- monoclinic HfO₂ (-111) surface after fluorination (18.3 × 10¹⁴ F atoms/cm²), C atom (bonded to 3 H and N; 1.7 Å above the adsorbate-free surface's top heavy atom) of intact adsorbed HfCp(NMe2)3, 0.76 nm⁻² coverage: r2SCAN ΔSCF on r2SCAN+rVV10 geometries (remark: its lab check passed, but had no case like this; the surface is metastable, as it has a lower form; a bond of the surface opens) C 1s core ionization energy (relative to the vacuum level of the surface with no adsorbate, calibrated using one experimental peak) 291.45 eV
- bare anatase TiO2(101), C atom (bonded to 3 H and O) of intact adsorbed SiMe3(OMe), coverage 0.86 per nm²: HSE06 ΔSCF on r2SCAN+rVV10 geometries (remark: its lab check passed, but had no case like this) C 1s core ionization energy (relative to the vacuum level of the surface with no adsorbate, calibrated using one experimental peak) 292.06 eV
- α-cristobalite SiO2(101) with 4.9 single silanols per nm², C atom (in a molecule with no bond to the surface; bonded to 3 C and Ir) of intact adsorbed (1,3-cyclohexadiene)(methylcyclopentadienyl)iridium, coverage 0.61 per nm²: HSE06 ΔSCF on r2SCAN+rVV10 geometries (remark: its lab check passed, but had no case like this) C 1s core ionization energy (relative to the vacuum level of the surface with no adsorbate, calibrated using one experimental peak) 290.44 eV
- TiN(111), with a full layer of NH in the places of the next N, C atom (bonded to 3 F and C; C-F 1.35 to 1.36 Å, C-C 1.49 Å) of intact adsorbed hexafluoroacetylacetone (enol), coverage 1.08 per nm²: RPBE ΔSCF on r2SCAN+rVV10 geometries (remark: its lab check passed, but had no case like this; an idealized termination; a bond of the surface opens) binding energy of the C 1s photoemission line (zero at the Fermi level, calibrated using one measured line) 291.71 eV
- bare C54-TiSi2(001), C atom (in C2H6Al; bonded to 3 H and Al, and to Ti of the surface) of reacted AlHMe2 (split into C2H6Al (on Si and Ti) and H (on Si and Ti)), coverage 0.64 per nm²: r2SCAN ΔSCF on r2SCAN+rVV10 geometries (remark: its lab check passed, but had no case like this; the thin slab distorts; the surface is metastable, as it has a lower form; other products may be lower) binding energy of the C 1s photoemission line (zero at the Fermi level, calibrated using one measured line) 284.31 eV
- amorphous Si3N4 with 4.3 F and 4.3 NH per nm², C atom (in CO; bonded to O, and to N and Si of the surface) of reacted CO (inserted into a surface Si-N bond), coverage 0.86 per nm²: PBEsol ΔSCF on r2SCAN+rVV10 geometries (remark: its lab check passed, but had no case like this; one small patch, and a learned potential made the glass; the surface is metastable, as it has a lower form; other products may be lower; less sure, as electrons probably drifted into a level that the hole pulls down) C 1s core ionization energy (relative to the vacuum level of the surface with no adsorbate, calibrated using one experimental peak) 291.80 eV
- adsorbate-free Cu(110), C atom (in C6H5CoO; bonded to H, 2 C and Co; one of 3 alike) of the adsorbed product of the step CoCp(CO)2 → Co(C5H5)(CO)* + CO*, 0.93 nm⁻² coverage: r2SCAN ΔSCF on r2SCAN+rVV10 geometries (remark: its lab check passed, but had no case like this; the product may have lower forms) binding energy of the C 1s photoemission line (zero at the Fermi level, calibrated using one measured line) 284.59 eV
- Si(100)-(2×1), with one F on each dimer atom, C atom (in CH2O2; bonded to H and 2 O, and to Si of the surface) of reacted HCOOH (inserted into a surface Si-Si bond), coverage 0.85 per nm²: PBEsol ΔSCF on r2SCAN+rVV10 geometries (remark: other products may be lower) C 1s core ionization energy (relative to the vacuum level of the surface with no adsorbate, calibrated using one experimental peak) 293.38 eV
- p(2×2)-O/Ir(111) (0.25 ML, fcc hollow), C atom (bonded to 3 H and B; one of 3 alike) of intact adsorbed BMe3, 0.98 nm⁻² coverage: r2SCAN ΔSCF on r2SCAN+rVV10 geometries (remark: its lab check passed, but had no case like this) binding energy of the C 1s photoemission line (zero at the Fermi level, calibrated using one measured line) 281.87 eV
- clean AlN(10-10), C atom (in C2H6N; bonded to 3 H and N; C-N 1.42 Å) of reacted W(NtBu)2(NMe2)2 (split into C10H24N3W (on Al and N) and C2H6N (on Al)), 0.59 nm⁻² coverage: HSE06 ΔSCF on r2SCAN+rVV10 geometries (remark: its lab check passed, but had no case like this; other products may be lower) C 1s core ionization energy (relative to the vacuum level of the surface with no adsorbate, calibrated using one experimental peak) 290.55 eV
- adsorbate-free W(110), C atom (bonded to 2 H and 2 C; C-C 1.51 to 1.52 Å) of intact adsorbed BuSH, 0.88 nm⁻² coverage: PBEsol ΔSCF on r2SCAN+rVV10 geometries (remark: its lab check passed, but had no case like this; at best metastable, as a reacted form is lower) binding energy of the C 1s photoemission line (zero at the Fermi level, calibrated using one measured line) 284.90 eV
- bare, distorted (100) surface of cubic TaN, C atom (bonded to 3 H and C; one of 4 alike) of intact adsorbed Si(OEt)4, 0.65 nm⁻² coverage: RPBE ΔSCF on r2SCAN+rVV10 geometries (remark: its lab check passed, but had no case like this; the thin slab distorts; the surface is metastable, as it has a lower form; the slab is probably too thin, so it may be 0.4 eV off; the hole is probably overscreened in this small cell) binding energy of the C 1s photoemission line (zero at the Fermi level, calibrated using one measured line) 285.94 eV